Within G₀W₀@r²SCAN, before the exciton, ZnBeTe$_2$ [#115] is found to have a computed QP gap E$_g$ (G₀W₀, no e–h interaction) of 2.99 eV. Within G₀W₀@r²SCAN, before the exciton, C$_{11}$H$_{15}$BF$_2$ [#2] is found to have a computed QP gap E$_g$ (G₀W₀, no e–h interaction) of 5.99 eV. rhombohedral perovskite BiAlO$_3$ was studied in G₀W₀@r²SCAN, before the exciton, where its computed QP gap E$_g$ (G₀W₀, no e–h interaction) equals 4.41 eV. Within G₀W₀@r²SCAN, before the exciton, scheelite-type barium tungsten oxide is found to have a computed QP gap E$_g$ (G₀W₀, no e–h interaction) of 7.34 eV. cubic spinel zinc indate was studied in G₀W₀@r²SCAN, before the exciton, where its computed QP gap E$_g$ (G₀W₀, no e–h interaction) equals 3.30 eV. Within G₀W₀@r²SCAN, before the exciton, magnesium metaborate [#15] is found to have a computed QP gap E$_g$ (G₀W₀, no e–h interaction) of 10.42 eV. Within G₀W₀@r²SCAN, before the exciton, aluminium tantalate [#12] is found to have a computed QP gap E$_g$ (G₀W₀, no e–h interaction) of 6.74 eV. Within G₀W₀@r²SCAN, before the exciton, Li$_2$Ta$_4$O$_{11}$ [#167] is found to have a computed QP gap E$_g$ (G₀W₀, no e–h interaction) of 5.40 eV. In$_2$O(PO$_4$) [#2] was studied in G₀W₀@r²SCAN, before the exciton, where its computed QP gap E$_g$ (G₀W₀, no e–h interaction) equals 4.06 eV. Within G₀W₀@r²SCAN, before the exciton, Y$_2$TiWO$_8$ [#5] is found to have a computed QP gap E$_g$ (G₀W₀, no e–h interaction) of 4.81 eV. Within G₀W₀@r²SCAN, before the exciton, rubidium calcium trichloride [#167] is found to have a computed QP gap E$_g$ (G₀W₀, no e–h interaction) of 8.63 eV. Within G₀W₀@r²SCAN, before the exciton, NaSnSbTe$_3$ [#156] is found to have a computed QP gap E$_g$ (G₀W₀, no e–h interaction) of 0.85 eV.